Calculated properties

Task: estimate the PET-OMat-S (machine-learned potential) result for the neutral C interstitial in spinel Lu2MnS4 (28-atom cell, from the pure elements).
Answer: E_f 3.83 eV

Q: What does PBE give for the neutral H interstitial in palladium (Pd) (27-atom cell, from the pure elements) (remark: doubtful: it includes the strain energy of another functional's geometry)?
A: The E_f is 0.09 eV.

Task: estimate the PBEsol result for the neutral O interstitial in zirconium (Zr) [Fm-3m] (27-atom cell, from the pure elements).
Answer: E_f -5.74 eV

Q: What does GFN1-xTB (tight binding) give for a neutral monovacancy in silicon (Si) (32-atom cell, from the pure elements)?
A: The E_f is 2.93 eV.
Experimentally, Si (diamond, Fd-3m) has a vacancy formation energy of 3.85 eV.

Task: estimate the PET-MAD-S 1.6 (machine-learned potential) result for a neutral vacancy on the Te sublattice in TaWS3Te [P3m1] (24-atom cell, from the pure elements) (remark: doubtful: it includes the strain energy of another functional's geometry).
Answer: E_f 2.08 eV

Task: estimate the LDA result for a neutral Zn antisite on the Mg site in MgZn3O4 [Amm2] (32-atom cell, from the pure elements) (remark: doubtful: it includes the strain energy of another functional's geometry).
Answer: E_f 2.16 eV

Task: estimate the r2SCAN+D4 result for a neutral vacancy on the Eu sublattice in europium hexaboride (EuB6) [Pm-3m] (28-atom cell, Eu-rich).
Answer: E_f 5.72 eV

Q: What does PBEsol give for a neutral vacancy on the Zn sublattice in InScZnO4 [R3m] (49-atom cell, from the pure elements)?
A: The E_f is 5.86 eV.

Q: What does r2SCAN give for a neutral vacancy on the Si sublattice (site 5 of 5) in Pb2Ge5Si5 [P3m1] (36-atom cell, from the pure elements)?
A: The E_f is -0.28 eV.

Q: What does MACE-MPA-0 (machine-learned potential) give for the neutral O interstitial in Sc3AlN4 [Pm-3m] (32-atom cell, from the pure elements)?
A: The E_f is 0.24 eV.

Task: estimate the PBEsol result for a neutral vacancy on the Ta sublattice (site 1 of 2) in Ta3WN4 [P-6m2] (32-atom cell, from the pure elements).
Answer: E_f 1.84 eV

Q: What does SevenNet-l3i5 (machine-learned potential) give for a neutral N self-interstitial in gallium nitride (GaN) (36-atom cell, N-rich)?
A: The E_f is 3.51 eV.